polar orthorhombic hafnium dioxide (Pca2_1, no. 29), nearest-neighbor Si_Hf–Sc_Hf pair, lowest-energy configuration for each charge state / HSE06 (remark: not checked against measurements) / relaxation volume (charge -2, Fermi level at the valence band top): 4.6 Å³ / relaxation volume (charge -2, Fermi level at the conduction band bottom): 1.8 Å³